Relaxed structures from a DFT study of interstitial Zn near the interface of amorphous HfO2 on amorphous In3GaZn2O8

They can include metastable forms and reference structures, such as a clean host or a free molecule. Learned potentials proposed many of the starting structures, and made any amorphous part.

A periodic cell (Ga10Hf40In30O160Zn21), relaxed in r2SCAN:
261
Lattice="11 0 0 0 11 0 0 0 26.6804" pbc="T T T"
O 4.337 5.69 0.279
In 1.72 9.304 0.272
Zn 7.125 6.819 0.368
O 5.048 10.964 0.459
Ga 0.798 4.075 0.737
O 3.44 8.226 0.661
In 9.599 1.832 0.943
O 10.494 5.434 0.881
Zn 4.974 1.808 1.105
O 0.324 7.839 1.163
O 7.033 5.08 1.274
O 7.494 9.713 1.479
O 8.679 7.319 1.642
In 9.747 9.437 1.755
O 0.502 2.652 1.923
In 4.696 9.526 1.932
O 0.767 10.239 1.917
O 1.93 5.047 1.954
In 3.671 6.475 2.054
In 8.85 5.247 2.345
Zn 7.25 0.426 2.372
In 1.751 1.019 2.352
O 3.519 2.167 2.442
Ga 0.737 6.458 2.395
O 9.27 0.411 2.49
Zn 5.917 4.079 2.47
O 6.33 2.208 2.552
Zn 7.192 8.2 2.667
O 9.067 3.192 2.762
O 5.301 7.663 2.828
O 3.112 10.431 3.048
O 2.142 7.332 3.243
Zn 2.998 3.823 3.336
O 4.592 5.021 3.44
O 5.8 10.618 3.522
O 10.535 5.844 3.652
Zn 4.356 0.902 3.826
In 1.577 9.199 3.837
O 10.314 9.053 3.884
Zn 7.717 2.449 4.001
In 10.926 3.468 4.007
O 7.863 5.643 4.231
O 0.662 1.326 4.271
In 9.944 0.09 4.568
O 7.343 8.167 4.623
In 5.664 6.534 4.707
In 9.35 7.323 4.747
O 1.838 3.875 4.859
O 7.992 0.695 4.95
In 6.634 9.946 5.386
O 3.526 1.363 5.455
O 7.014 3.11 5.704
O 9.747 3.709 5.681
O 3.816 6.867 5.78
Ga 8.047 4.676 5.872
O 1.869 9.117 5.897
In 1.556 1.376 6.236
In 2.571 5.223 6.285
O 6.309 5.534 6.382
O 4.751 9.683 6.403
O 10.733 0.107 6.548
O 9.833 8.046 6.608
Ga 3.401 8.41 6.683
Ga 4.243 0.418 6.878
Zn 5.467 3.563 6.9
In 7.627 1.44 6.982
Zn 0.315 9.226 7.032
O 7.498 10.35 7.235
O 5.562 1.548 7.436
O 3.796 4.186 7.548
O 8.773 5.386 7.465
O 0.953 5.602 7.475
In 10.518 4.038 7.712
O 2.705 0.385 7.857
O 0.847 2.365 7.962
Ga 9.101 7.124 7.984
O 9.063 2.344 8.121
Zn 6.434 6.037 8.203
O 2.984 8.092 8.497
In 10.33 0.609 8.591
O 6.342 4.05 8.804
O 7.502 7.609 8.789
O 0.532 9.772 8.922
Zn 1.376 6.708 9.023
In 7.03 9.729 9.146
O 10.368 7.05 9.313
Zn 5.404 1.319 9.442
Zn 2.092 2.081 9.418
In 2.643 9.978 9.485
In 4.339 4.45 9.597
O 4.908 10.399 9.627
O 7.272 1.152 9.734
In 8.007 3.351 9.796
O 10.017 4.276 9.836
O 5.32 6.39 9.799
O 9.081 10.044 9.765
O 3.986 2.45 9.927
O 2.658 5.649 10.205
Ga 10.517 8.806 10.31
O 10.439 1.249 10.54
In 3.724 7.388 10.662
O 2.289 0.546 10.766
Ga 9.77 5.941 10.821
O 1.273 7.901 10.777
In 6.974 7.092 11.072
O 1.641 3.034 11.212
O 7.974 5.285 11.194
O 6.583 9.115 11.178
In 8.555 0.577 11.281
O 9.138 7.69 11.371
In 10.601 3.077 11.642
O 3.46 9.175 11.619
Ga 5.09 10.145 11.603
O 8.482 2.705 11.803
Zn 0.752 0.401 11.876
In 3.553 1.964 11.975
O 4.039 4.103 12.103
In 2.034 4.875 12.096
O 10.824 9.703 12.104
O 10.855 5.275 12.205
O 5.416 0.91 12.253
O 5.236 6.839 12.485
In 1.369 8.356 12.818
Zn 8.086 4.26 12.93
In 9.127 8.807 13.146
O 8.054 10.69 13.052
O 10.793 1.52 13.174
Ga 4.978 5.172 13.225
O 2.266 6.5 13.459
O 2.594 1.002 13.588
O 5.176 9.866 13.674
O 6.402 4.176 13.768
O 1.214 3.92 13.956
O 10.684 7.577 13.959
O 7.666 7.666 14.018
Zn 5.809 8.041 13.96
Hf 6.356 0.422 14.205
O 9.248 4.655 14.421
Hf 0.067 5.658 14.402
Zn 3.37 10.381 14.36
Zn 9.772 0.733 14.7
Hf 1.173 2.058 14.691
O 2.244 8.784 14.735
O 4.33 5.32 14.988
O 5.216 1.958 15.067
O 8.071 0.433 15.402
Hf 3.12 6.961 15.388
O 0.469 10.953 15.388
Zn 8.305 6.715 15.519
O 10.424 2.433 15.69
Hf 5.835 3.92 15.729
O 4.881 7.985 15.675
O 1.523 5.845 15.962
O 2.475 2.413 16.216
O 5.832 10.772 16.161
O 10.023 5.989 16.284
O 3.107 10.756 16.311
O 7.501 2.823 16.351
Hf 9.265 3.902 16.416
O 6.978 5.458 16.369
Hf 1.359 9.747 16.643
Hf 4.345 1.243 16.817
O 7.646 7.959 17.019
Hf 5.816 8.947 17.182
Hf 7.797 0.942 17.313
O 4.691 3.437 17.327
O 2.526 7.835 17.337
O 10.815 8.312 17.373
O 0.121 4.112 17.619
O 9.494 10.689 17.642
Hf 0.631 6.439 17.7
Hf 2.004 3.33 17.901
O 8.614 4.637 18.229
O 5.943 1.29 18.286
O 9.236 2.07 18.261
Hf 7.076 6.028 18.33
Hf 9.04 8.818 18.307
O 5.31 7.39 18.41
O 4.503 9.896 18.54
O 7.236 10.044 18.508
O 1.306 10.656 18.475
O 3.368 1.908 18.658
O 2.197 5.171 18.748
O 0.898 2.121 19.106
Hf 10.494 0.551 19.215
Hf 3.572 8.141 19.29
Hf 5.241 3.013 19.397
Hf 10.043 3.658 19.429
O 5.983 4.841 19.37
O 10.673 5.854 19.522
O 8.363 7.185 19.461
O 1.45 7.695 19.725
Hf 2.523 0.653 20.047
O 10.009 9.475 19.992
Hf 5.935 10.717 20.032
O 6.838 2.436 20.457
Hf 1.527 5.752 20.636
O 4.535 1.048 20.697
O 9.836 1.913 20.693
O 3.619 6.627 20.651
O 2.749 9.673 20.703
O 8.74 4.498 20.764
O 5.172 9.073 20.947
O 0.663 0.16 20.991
O 0.493 3.968 21.036
O 4.275 3.686 21.1
Hf 9.302 6.348 21.121
Hf 0.717 9.064 21.165
O 7.392 10.714 21.37
O 2.311 1.907 21.678
O 0.11 6.952 21.893
Hf 7.485 3.453 21.956
O 8.01 7.613 22.039
Hf 0.328 2.107 22.059
Hf 4.42 5.482 22.143
O 6.427 5.182 22.365
O 2.286 5.609 22.519
Hf 4.146 2.151 22.606
Hf 3.944 9.11 22.55
Hf 8.227 9.519 22.617
O 1.984 8.542 22.799
O 10.242 9.361 22.779
O 4.173 0.028 23.064
O 8.868 5.405 23.13
O 6.205 2.326 23.213
O 8.951 2.58 23.193
O 4.85 7.309 23.266
O 4.089 4.071 23.595
O 0.599 0.647 23.709
Hf 7.255 6.596 23.746
O 0.485 3.214 23.792
Hf 1.353 6.852 23.767
O 7.284 8.66 24.231
O 8.653 10.891 24.211
O 3.22 1.87 24.508
Hf 9.788 4.126 24.466
Hf 7.569 1.642 24.594
Hf 10.528 10.215 24.671
O 3.825 9.171 24.785
O 6.161 0.16 24.868
O 10.926 5.884 24.862
O 2.803 6.272 25.017
O 5.857 5.801 25.059
Hf 4.13 0.116 25.183
O 0.599 8.449 25.236
Hf 1.194 1.821 25.286
O 8.065 3.474 25.372
Hf 3.774 4.275 25.548
O 8.383 6.44 25.536
Hf 4.472 7.353 25.533
Hf 7.288 9.902 26.057
O 10.821 0.527 26.195
O 10.582 3.106 26.171
Zn 6.618 4.325 26.213
O 9.3 9.135 26.206
O 2.368 0.231 26.298
O 5.162 3.028 26.307
O 2.119 3.484 26.267
Hf 10.128 7.115 26.288
O 6.032 8.299 26.547
O 7.931 0.957 26.573

A periodic cell (Ga10Hf40In30O160Zn21, charge +1, net moment 1 μB), relaxed in r2SCAN:
261
Lattice="11 0 0 0 11 0 0 0 26.6804" pbc="T T T"
O 4.343 5.713 0.293
In 1.714 9.319 0.261
Zn 7.126 6.829 0.364
O 5.081 10.976 0.468
Ga 0.798 4.092 0.736
O 3.429 8.244 0.673
In 9.597 1.849 0.941
O 10.495 5.45 0.893
Zn 4.984 1.818 1.116
O 0.314 7.86 1.168
O 7.046 5.094 1.273
O 7.494 9.726 1.491
O 8.672 7.333 1.664
In 9.727 9.45 1.741
O 0.514 2.669 1.933
O 1.93 5.068 1.945
In 4.7 9.534 1.921
O 0.747 10.252 1.914
In 3.659 6.497 2.061
In 1.768 1.029 2.28
Zn 7.236 0.453 2.352
Zn 5.906 4.098 2.44
In 8.851 5.256 2.355
Ga 0.725 6.466 2.39
O 9.261 0.429 2.485
O 3.532 2.171 2.455
O 6.357 2.242 2.539
Zn 7.176 8.204 2.659
O 9.081 3.204 2.771
O 5.289 7.679 2.844
O 3.102 10.441 3.009
O 2.121 7.35 3.24
Zn 3.004 3.837 3.311
O 4.599 5.036 3.431
O 5.783 10.646 3.512
O 10.521 5.879 3.655
In 1.538 9.225 3.767
Zn 4.306 0.88 3.855
O 10.276 9.073 3.872
Zn 7.711 2.477 4.008
In 10.943 3.447 4.011
O 7.866 5.658 4.247
O 0.677 1.297 4.258
In 9.922 0.114 4.544
O 7.337 8.189 4.614
In 5.659 6.543 4.708
In 9.331 7.336 4.736
O 1.836 3.938 4.808
O 7.973 0.713 4.945
In 6.615 9.967 5.365
O 3.499 1.339 5.49
O 7.007 3.13 5.717
O 9.746 3.688 5.663
O 3.779 6.894 5.705
O 1.833 9.244 5.812
Ga 8.05 4.684 5.888
In 1.537 1.222 6.248
In 2.564 5.242 6.268
O 6.318 5.583 6.395
O 4.736 9.689 6.359
O 10.672 0.072 6.525
O 9.84 8 6.603
Ga 3.343 8.448 6.588
Ga 4.237 0.403 6.919
Zn 5.469 3.575 6.921
In 7.615 1.439 6.989
Zn 0.308 9.197 7.02
O 7.474 10.346 7.216
O 5.552 1.556 7.43
O 3.809 4.243 7.538
O 8.801 5.347 7.471
O 0.962 5.57 7.484
In 10.546 4.001 7.699
O 2.705 0.312 7.9
O 0.847 2.298 7.938
Ga 9.119 7.077 7.991
O 9.068 2.342 8.102
Zn 6.338 6.076 8.224
O 2.861 8.088 8.332
In 10.308 0.594 8.58
O 6.318 4.088 8.811
O 7.509 7.578 8.782
O 0.492 9.776 8.889
Zn 1.448 6.737 9
In 7.015 9.696 9.123
O 10.403 7.04 9.314
Zn 5.401 1.313 9.447
Zn 2.114 1.968 9.38
In 2.629 9.824 9.54
In 4.299 4.469 9.602
O 4.949 10.382 9.609
O 7.275 1.193 9.703
O 9.049 10.038 9.747
In 7.999 3.369 9.775
O 10.028 4.259 9.821
O 3.976 2.448 9.901
O 5.26 6.431 9.858
O 2.627 5.659 10.251
Ga 10.504 8.812 10.286
O 10.426 1.216 10.533
O 1.327 8.025 10.737
O 2.303 0.477 10.753
Ga 9.788 5.923 10.808
In 6.996 7.082 11.041
In 3.732 7.23 11.089
O 1.645 2.98 11.209
O 7.989 5.272 11.184
O 6.634 9.112 11.193
In 8.523 0.572 11.261
O 9.155 7.675 11.359
In 10.595 3.047 11.602
O 3.524 9.178 11.634
Ga 5.135 10.14 11.585
O 8.48 2.697 11.781
Zn 0.757 0.398 11.862
In 3.554 1.933 11.948
O 4.051 4.092 12.09
In 2.021 4.81 12.127
O 10.799 9.709 12.102
O 5.431 0.905 12.24
O 10.858 5.254 12.204
O 5.363 6.791 12.552
In 1.34 8.366 12.813
Zn 8.055 4.227 12.914
In 9.126 8.81 13.128
O 8.068 10.711 13.056
O 10.812 1.528 13.164
O 2.564 6.603 13.23
Ga 4.981 5.122 13.259
O 2.604 1.002 13.583
O 5.205 9.868 13.69
O 6.396 4.116 13.796
O 10.705 7.525 13.909
O 1.23 3.949 13.979
Zn 5.862 8.06 13.996
O 7.711 7.696 14.069
Hf 6.364 0.431 14.217
Zn 3.38 10.376 14.341
O 9.191 4.62 14.43
Hf 10.975 5.608 14.398
Zn 9.773 0.739 14.677
Hf 1.18 2.05 14.692
O 2.232 8.783 14.712
O 4.316 5.3 15.003
O 5.202 1.943 15.091
Hf 3.145 6.985 15.348
O 8.082 0.443 15.406
O 0.479 10.964 15.387
Zn 8.285 6.708 15.561
O 10.429 2.444 15.671
O 4.894 7.986 15.686
Hf 5.82 3.904 15.762
O 1.492 5.928 15.86
O 2.471 2.389 16.227
O 5.858 10.771 16.183
O 9.998 5.963 16.285
O 3.12 10.727 16.3
O 7.482 2.812 16.38
Hf 9.249 3.873 16.441
O 6.954 5.452 16.392
Hf 1.361 9.746 16.645
Hf 4.345 1.215 16.837
O 7.645 7.952 17.045
Hf 5.824 8.949 17.205
Hf 7.797 0.927 17.321
O 2.534 7.832 17.322
O 4.664 3.432 17.352
O 10.816 8.299 17.366
O 0.144 4.119 17.606
Hf 0.644 6.427 17.668
O 9.497 10.685 17.652
Hf 2.027 3.321 17.909
O 9.255 2.08 18.24
O 8.617 4.637 18.244
O 5.947 1.285 18.304
Hf 9.052 8.812 18.319
Hf 7.07 6.026 18.352
O 5.31 7.39 18.426
O 7.243 10.039 18.525
O 1.312 10.655 18.475
O 4.504 9.902 18.551
O 3.372 1.886 18.669
O 2.202 5.188 18.724
O 0.907 2.126 19.11
Hf 10.503 0.557 19.214
Hf 3.566 8.142 19.287
Hf 5.241 3.003 19.413
Hf 10.059 3.667 19.429
O 5.984 4.833 19.39
O 10.682 5.862 19.514
O 8.362 7.185 19.476
O 1.458 7.706 19.726
O 10.018 9.473 19.997
Hf 5.946 10.725 20.049
Hf 2.529 0.649 20.064
O 6.844 2.433 20.468
Hf 1.533 5.762 20.625
O 3.621 6.628 20.65
O 4.54 1.054 20.716
O 9.844 1.922 20.687
O 2.756 9.674 20.714
O 8.759 4.499 20.776
O 0.665 0.165 20.996
O 0.508 3.974 21.034
O 5.185 9.088 20.972
O 4.273 3.688 21.113
Hf 9.309 6.355 21.122
Hf 0.72 9.066 21.171
O 7.408 10.73 21.379
O 2.313 1.909 21.69
O 0.116 6.96 21.892
Hf 7.486 3.464 21.957
Hf 0.332 2.116 22.058
Hf 4.418 5.488 22.146
O 8.017 7.619 22.052
O 6.426 5.195 22.372
O 2.287 5.615 22.518
Hf 4.146 2.159 22.619
Hf 3.945 9.123 22.559
Hf 8.223 9.525 22.627
O 1.983 8.55 22.811
O 10.238 9.369 22.789
O 4.173 0.038 23.084
O 8.868 5.412 23.14
O 6.207 2.342 23.224
O 8.949 2.589 23.198
O 4.838 7.32 23.282
O 4.089 4.08 23.609
O 0.606 0.652 23.72
Hf 7.255 6.605 23.749
O 0.484 3.22 23.798
Hf 1.358 6.856 23.763
O 7.27 8.669 24.244
O 8.646 10.898 24.225
O 3.214 1.873 24.523
Hf 9.788 4.136 24.467
Hf 7.57 1.656 24.595
Hf 10.524 10.227 24.67
O 3.807 9.19 24.812
O 6.155 0.178 24.875
O 10.929 5.894 24.868
O 2.803 6.282 25.03
O 5.859 5.816 25.07
Hf 4.131 0.131 25.2
O 0.598 8.465 25.243
Hf 1.195 1.837 25.289
O 8.075 3.478 25.388
O 8.386 6.453 25.543
Hf 4.47 7.367 25.538
Hf 3.775 4.297 25.559
Hf 7.278 9.916 26.062
O 10.831 0.535 26.205
O 10.586 3.119 26.183
Zn 6.623 4.337 26.209
O 9.294 9.146 26.216
O 5.16 3.051 26.331
O 2.122 3.497 26.275
Hf 10.131 7.126 26.288
O 2.388 0.275 26.377
O 7.931 0.967 26.586
O 6.023 8.315 26.575

A periodic cell (Ga10Hf40In30O160Zn21, charge +2), relaxed in r2SCAN:
261
Lattice="11 0 0 0 11 0 0 0 26.6804" pbc="T T T"
O 5.189 3.34 0.007
O 4.328 5.849 0.35
In 1.731 9.374 0.378
O 4.937 0.057 0.481
Zn 7.227 7.053 0.54
Ga 0.827 4.073 0.744
O 3.496 8.327 0.676
O 10.517 5.43 0.932
Zn 4.704 1.825 1.047
In 9.696 1.829 0.951
O 0.431 7.849 1.183
O 7.041 5.245 1.274
O 7.331 9.809 1.404
O 8.858 7.374 1.56
In 5.192 9.398 1.698
In 9.492 9.434 1.807
O 1.933 5.065 1.945
O 0.572 10.318 1.936
Zn 7.187 0.656 1.999
O 0.522 2.66 1.974
Zn 5.682 4.127 2.036
In 3.567 6.637 2.11
In 8.806 5.274 2.349
Ga 0.654 6.402 2.375
O 9.151 0.456 2.501
In 1.743 0.988 2.5
O 3.428 2.215 2.477
O 6.169 2.247 2.659
O 9.034 3.207 2.752
O 2.929 10.258 3.001
O 4.883 7.94 3.198
Zn 2.973 3.951 3.295
O 4.608 5.087 3.32
O 1.981 7.248 3.367
O 5.677 10.667 3.596
O 10.449 5.859 3.672
In 1.273 9.113 3.701
Zn 4.668 1.366 3.818
O 10.105 9.1 3.905
Zn 7.673 2.489 3.988
In 10.897 3.507 4.007
O 7.829 5.604 4.25
O 0.615 1.346 4.318
Zn 4.124 9.521 4.263
In 9.877 0.175 4.545
In 5.706 6.529 4.66
In 9.17 7.324 4.707
O 1.817 3.903 4.813
O 7.228 8.068 4.825
O 7.96 0.744 4.995
O 3.51 1.206 5.34
In 6.783 9.952 5.302
O 6.968 3.088 5.718
O 9.708 3.649 5.665
O 3.77 6.814 5.747
O 1.79 9.148 5.748
Ga 8.004 4.646 5.892
In 1.549 1.22 6.244
O 4.64 9.596 6.155
In 2.534 5.194 6.29
O 6.254 5.512 6.383
O 10.667 0.049 6.507
O 9.829 7.953 6.561
Ga 3.236 8.324 6.628
Ga 4.231 0.348 6.827
Zn 5.437 3.585 6.918
In 7.562 1.443 7.047
Zn 0.269 9.175 6.992
O 7.378 10.353 7.226
O 5.484 1.526 7.393
O 8.763 5.324 7.46
O 0.933 5.54 7.498
O 3.749 4.159 7.555
In 10.512 3.981 7.699
O 2.702 0.219 7.791
O 0.847 2.279 7.927
Ga 9.099 7.059 7.962
O 9.064 2.324 8.104
Zn 6.317 6.064 8.198
O 2.828 8.053 8.37
In 10.308 0.578 8.572
O 6.295 4.063 8.8
O 7.489 7.558 8.758
O 0.473 9.755 8.862
Zn 1.401 6.698 9.034
In 6.994 9.66 9.126
O 10.367 7.027 9.298
Zn 5.351 1.279 9.418
Zn 2.061 2.022 9.416
In 2.605 9.822 9.53
In 4.286 4.452 9.611
O 4.92 10.351 9.574
O 7.239 1.195 9.66
O 9.028 10.033 9.723
In 7.977 3.371 9.78
O 10.008 4.248 9.816
O 5.242 6.414 9.843
O 3.949 2.431 9.895
O 2.612 5.644 10.251
Ga 10.481 8.8 10.279
O 10.403 1.214 10.523
O 2.266 0.482 10.715
O 1.281 8.005 10.733
Ga 9.767 5.917 10.805
In 6.976 7.062 11.036
In 3.718 7.212 11.097
In 8.491 0.57 11.235
O 1.621 2.979 11.207
O 7.973 5.257 11.177
O 6.603 9.093 11.176
O 9.129 7.67 11.348
In 10.569 3.042 11.613
O 3.493 9.171 11.6
Ga 5.11 10.125 11.581
O 8.451 2.685 11.774
Zn 0.738 0.396 11.861
In 3.546 1.926 11.945
O 4.041 4.086 12.078
In 2.006 4.804 12.133
O 10.779 9.706 12.088
O 5.415 0.892 12.21
O 10.838 5.243 12.195
O 5.355 6.784 12.543
In 1.321 8.361 12.808
Zn 8.044 4.217 12.92
O 8.037 10.703 13.028
In 9.11 8.81 13.12
O 10.801 1.528 13.163
O 2.568 6.607 13.205
Ga 4.966 5.115 13.258
O 2.585 0.993 13.562
O 5.187 9.864 13.671
O 6.382 4.112 13.791
O 10.689 7.518 13.895
O 1.22 3.947 13.974
Zn 5.852 8.057 13.992
O 7.701 7.693 14.064
Hf 6.356 0.426 14.211
Zn 3.368 10.376 14.341
O 9.184 4.612 14.429
Hf 10.962 5.606 14.399
Zn 9.774 0.743 14.685
Hf 1.178 2.047 14.699
O 2.223 8.781 14.701
O 4.309 5.303 15.001
O 5.199 1.941 15.084
Hf 3.141 6.994 15.349
O 8.079 0.437 15.393
O 0.482 10.97 15.386
Zn 8.281 6.714 15.561
O 10.43 2.448 15.674
O 4.893 7.989 15.682
Hf 5.819 3.907 15.763
O 1.486 5.934 15.85
O 2.473 2.392 16.223
O 5.856 10.77 16.172
O 9.994 5.963 16.281
O 3.118 10.732 16.294
O 7.483 2.811 16.375
Hf 9.247 3.876 16.448
O 6.957 5.45 16.394
Hf 1.36 9.752 16.654
Hf 4.348 1.214 16.838
O 7.652 7.955 17.047
Hf 5.829 8.951 17.199
Hf 7.805 0.931 17.315
O 2.533 7.836 17.316
O 4.665 3.433 17.352
O 10.818 8.302 17.372
O 0.153 4.13 17.606
Hf 0.65 6.431 17.666
O 9.506 10.692 17.654
Hf 2.039 3.332 17.907
O 9.262 2.091 18.237
O 5.959 1.292 18.305
O 8.624 4.645 18.252
Hf 9.056 8.819 18.324
Hf 7.075 6.031 18.354
O 5.314 7.394 18.421
O 4.51 9.912 18.538
O 7.248 10.045 18.518
O 1.315 10.666 18.479
O 3.38 1.894 18.671
O 2.209 5.197 18.728
O 0.917 2.141 19.116
Hf 10.511 0.571 19.214
Hf 3.584 8.149 19.294
Hf 5.248 3.008 19.421
Hf 10.073 3.679 19.431
O 5.989 4.837 19.388
O 10.694 5.877 19.521
O 8.364 7.194 19.484
O 1.473 7.719 19.734
O 10.016 9.485 20.011
Hf 5.95 10.729 20.038
Hf 2.539 0.666 20.072
O 6.851 2.452 20.484
Hf 1.548 5.778 20.634
O 4.556 1.069 20.715
O 9.854 1.937 20.689
O 3.631 6.633 20.661
O 2.764 9.69 20.713
O 8.78 4.513 20.787
O 5.183 9.083 20.941
O 0.675 0.183 20.997
O 0.525 3.986 21.038
O 4.296 3.699 21.139
Hf 9.321 6.371 21.123
Hf 0.734 9.084 21.169
O 7.41 10.737 21.378
O 2.336 1.919 21.71
O 0.122 6.975 21.907
Hf 7.503 3.491 21.96
Hf 0.349 2.134 22.056
O 8.039 7.638 22.068
Hf 4.424 5.502 22.172
O 6.44 5.214 22.38
O 2.292 5.638 22.539
Hf 3.952 9.126 22.54
Hf 4.172 2.174 22.631
Hf 8.257 9.547 22.613
O 1.987 8.565 22.811
O 10.264 9.403 22.8
O 4.202 0.044 23.069
O 8.974 2.603 23.207
O 8.874 5.428 23.161
O 6.237 2.375 23.259
O 4.851 7.338 23.266
O 0.645 0.674 23.716
O 4.109 4.095 23.654
O 0.514 3.243 23.798
Hf 7.26 6.628 23.76
Hf 1.346 6.882 23.778
O 7.27 8.705 24.221
O 8.66 10.905 24.264
Hf 9.83 4.166 24.471
Hf 7.61 1.702 24.596
O 3.294 1.89 24.566
Hf 10.587 10.241 24.679
O 3.81 9.181 24.769
O 6.17 0.243 24.92
O 10.931 5.917 24.903
O 5.808 5.834 25.049
O 2.805 6.281 25.047
Hf 4.123 0.107 25.176
Hf 1.23 1.859 25.284
O 0.618 8.491 25.275
O 8.106 3.51 25.401
Hf 4.455 7.398 25.539
Hf 3.797 4.399 25.6
O 8.361 6.52 25.573
Hf 7.364 9.945 25.96
O 10.823 0.597 26.182
O 10.63 3.148 26.19
Zn 6.748 4.532 26.164
O 9.33 9.204 26.242
O 2.344 0.239 26.28
O 2.178 3.505 26.295
Hf 10.144 7.168 26.351
O 6.036 8.367 26.535
O 7.938 1.036 26.639
